Simulation summary

crystal, space group, case, theory, remark, E_surf [J m⁻²]
(001) HfNbSn surface, "I4/mmm, #139", film thickness 15.2 Å, r2SCAN meta-GGA, -, 1.19
Ag3Al, C2/c, "(001) surface, 7.0 Å film", r2SCAN meta-GGA, -, 0.91
(101̄0) PdNi₂ surface, "P3̄m1, #164", film thickness 9.0 Å, PET-OMat-S (machine-learned potential), -, 1.66
(101) WPtAu surface, "P4/nmm, #129", film thickness 8.1 Å, vdW-DF-cx, doubtful: it includes the strain energy of another functional's geometry, 2.38
Ca3Ni2Ga4, C2/m, "(010) surface, 4.3 Å film", DFT (PBEsol), -, 0.99
MoRhPt, I4mm, "(110) surface, 9.7 Å film", DFT (PBEsol), -, 2.93
CsBaIrH6, F-43m, "(110) surface, 5.8 Å film", WC, doubtful: it includes the strain energy of another functional's geometry, 0.18
(001) LaFeF₆ surface, "Fm3̄m, #225", film thickness 4.3 Å, r2SCAN meta-GGA, -, 0.62
WCr5, C2/m, "(110) surface, 11.0 Å film", HSE12s, doubtful: it includes the strain energy of another functional's geometry, 4.03
alpha-OsP4, P21/c, "(010) surface, 4.7 Å film", r2SCAN meta-GGA, -, 1.56
(112̄0) YHf₂N₃ surface, "P3̄m1, #164", film thickness 6.5 Å, DFT (PBEsol), -, 2.79
(001) MnCo₂ surface, "Cmcm, #63", film thickness 3.9 Å, PBEsol+SOC, -, 2.98